GeTiO₄ in Cmmm, no. 65 was studied in DFT-PBEsol, where its elastic Debye temperature equals 750.1 K.
GeHfO₃ in P2₁/m, no. 11 was studied in DFT-PBEsol, where its long-wavelength refractive index (mean over directions) equals 2.318.
Within r2SCAN+D4, K₄ZnSb₂ in R-3m, no. 166 (biaxially strained by -1% in the (10-10) plane) is found to have a volume of 41.7 Å³/atom.
Within MS-B86bl, TiAuZnGa in Pmmm, no. 47 is found to have a formation energy of -0.43 eV/atom.
Ta₃TiRh₄ in I4/mmm, no. 139 was studied in DFT-r2SCAN, where its volume equals 15.4 Å³/atom.
Al₄Si in I4/m, no. 87 was studied in SCAN+rVV10, where its volume equals 15.6 Å³/atom.
Within r2SCAN+rVV10, I₂Br in C2, no. 5 (+1% [010] uniaxial strain) is found to have a computed band gap of 1.37 eV.
YRhAu₂ in P4/mmm, no. 123 was studied in DFT-HSE06 (remark: without LO-TO splitting), where its highest zone-center phonon frequency equals 187 cm-1.
Within DFT-PBEsol, scandium orthoaluminate (ScAlO₃) in R3c, no. 161 is found to have a birefringence (extraordinary less ordinary index) of -0.065.
VZrCN in I41md was studied in SevenNet-l3i5 (machine-learned potential) (remark: without LO-TO splitting), where its highest zone-center phonon frequency equals 608 cm-1.
Within DFT-r2SCAN, ZrMo₂SiC₄ in P3m1, no. 156 is found to have a volume of 12.9 Å³/atom.
Within DFT-r2SCAN, NbMo5PtAl in Pmm2 is found to have a density of states within about 0.2 eV of the Fermi level of 0.850 states/eV per atom.
Within PET-MAD-S 1.6 (machine-learned potential), ordered ZrIn₀.₅Al₀.₅ in P4/mmm, no. 123 is found to have a shear modulus (Hill average) of 52.08 GPa, a Young's modulus (Hill average) of 131.7 GPa, an elastic constant C11 of 157.8 GPa, an elastic constant C12 of 68.46 GPa, an elastic constant C13 of 57.78 GPa and an elastic constant C33 of 155.3 GPa.
Within DFT-PBEsol, BaSrHfS₄ in P2₁/m, no. 11 is found to have a volume of 27.8 Å³/atom.
MgHfPtZn in F-43m, no. 216 (under 15 GPa pressure) was studied in SevenNet-l3i5 (machine-learned potential), where its volume equals 15.6 Å³/atom.
ordered Mg₀.₇₅Cd₀.₂₅O in R-3m, no. 166 was studied in DFT-PBEsol (remark: without LO-TO splitting), where its highest zone-center phonon frequency equals 614 cm-1.
Within DFT-r2SCAN, ordered TcAs₁.₅P₂.₅ in P1, no. 1 is found to have a hole mass (harmonic mean over directions) of 0.482 m_e.
LaLuNb₂O₈ in I-4, no. 82 was studied in r2SCAN+D3(BJ)-ATM, where its volume equals 12.9 Å³/atom.
OsNO2F6 in Cmmm (at 6 GPa) was studied in DFT-r2SCAN (remark: doubtful: differences from other cells or methods may come from unequal k-meshes, smearings or other settings), where its largest spin moment on one atom equals 1.425 μB.
Within DFT-PBEsol, Ge₃Si₁₁ in R3m, no. 160 is found to have a transverse speed of sound in a polycrystal of 4.433 km/s and an elastic Debye temperature of 533.4 K.
Within PET-MAD-S 1.6 (machine-learned potential), Rb₂SrSnPbSe₄ in Cm, no. 8 is found to have a volume of 34.3 Å³/atom.
MgAg₂SnSe₄ in I-4, no. 82 was studied in DFT-r2SCAN, where its computed band gap equals 0.76 eV.
Within DFT-PBEsol, Na2Mg2PAs in P4mm (remark: without LO-TO splitting) is found to have a highest zone-center phonon frequency of 337 cm-1.
Within DFT-PBEsol, ordered HfSn₀.₅Si₀.₅O₄ in Cmm2, no. 35 is found to have a bulk modulus of 230 GPa.
Within DFT-PBEsol, anti-NiAs-type niobium(III) nitride (-1.6% [0001] uniaxial strain) is found to have a computed band gap of 0.00 eV. When unstrained NbN (δ, cubic, Fm-3m) is measured, the band gap is 0 eV (a metal, no gap).
Within PET-OMat-S (machine-learned potential), ZnGa₄As₄S in R3m, no. 160 is found to have a lowest optical phonon at the zone centre (negative if imaginary) of 41.69 cm⁻¹.
Within DFT-HSE06, ordered Mg₀.₂₅Hg₀.₂₅Zn₀.₅Te in I-42m, no. 121 is found to have an elastic constant C33 of 60.71 GPa, an elastic constant C44 of 24.64 GPa, a highest zone-centre vibration of the computed cell of 265.9 cm⁻¹, a Poisson's ratio (Hill average) of 0.312, a longitudinal speed of sound in a polycrystal of 3.442 km/s and a transverse speed of sound in a polycrystal of 1.800 km/s.
MgGa₂As₂O₇ in R32, no. 155 was studied in MACE-MPA-0 (machine-learned potential), where its volume equals 14.4 Å³/atom.
Mn₂C in I4/mcm, no. 140 was studied in DFT-HSE06 (remark: doubtful: it relaxed to a cell whose proportions differ from the given one's by over 8%), where its lowest optical phonon at the zone centre (negative if imaginary) equals -106.8 cm⁻¹.
Ba₂SrMg₂P₄ in C2/m, no. 12 was studied in rVV10 (remark: doubtful: the gap is so narrow that the bands may be crossed or inverted), where its computed smallest direct gap equals 0.229 eV.
Within GFN1-xTB (tight binding), ordered Sn₀.₁₂₅Ge₀.₁₂₅Si₀.₇₅ in Pmm2, no. 25 ([010]–[001] shear strain: +1.5%) is found to have an energy relative to the unstrained cell of 0.708 meV/atom and a shear stress of 0.654 GPa.
ordered Ba₀.₇₅Ca₀.₂₅Se in P4/mmm, no. 123 was studied in PET-OMat-S (machine-learned potential), where its lowest optical phonon at the zone centre (negative if imaginary) equals 25.30 cm⁻¹.